## Ag₃Te₂ (#113), (001) surface, 15.4 Å film
BLYP results
density of states within about 0.2 eV of the Fermi energy: 0.716 states/eV per atom

## ZrNb₂N₃ (#155), neutral vacancy on the niobium sublattice (V_Nb) (site 2 of 2), 48-atom cell, from the pure elements
r²SCAN+SOC results
remark: doubtful: it includes the strain energy of another functional's geometry
ΔEf: 1.0 eV

## Ca₂RhF₈ (#12), (001) surface, 4.2 Å film
r²SCAN+D3(BJ) results
maximum spin magnetic moment on a single atom: 0.632 μ_B

## Sr₃Pd (#63), hafnium substituting for strontium (Hf_Sr) (14-fold site), 1 in 18
hybrid DFT (HSE06) results
density of states within about 0.4 eV of the Fermi energy: 0.715 states/eV per atom

## TiW (#67), (010) surface, 6.8 Å film
DFT (r2SCAN) results
mean nearest-neighbor separation: 2.657 Å
slab thickness between the outermost nuclei: 4.558 Å
minimum atomic pair distance r_min: 2.631 Å

## Ga₂AsSb (#31), (100) surface, 10.4 Å film
HISS results
calculated Eg^dir: 1.425 eV
experiment: bulk GaAs0.5Sb0.5 (alloy, F-43m): band gap = 0.81 eV

## Sr₂PdGa₁₀ (#139), (101) surface, 4.3 Å film
r²SCAN+rVV10 results
density of states within about 0.2 eV of the Fermi energy: 0.457 states/eV per atom

## Fe4Pt4Ni (I4/mmm)
hybrid DFT (HSE06) results
remark: doubtful: it includes the strain energy of another functional's geometry
formation energy from the elements: -0.4 eV atom⁻¹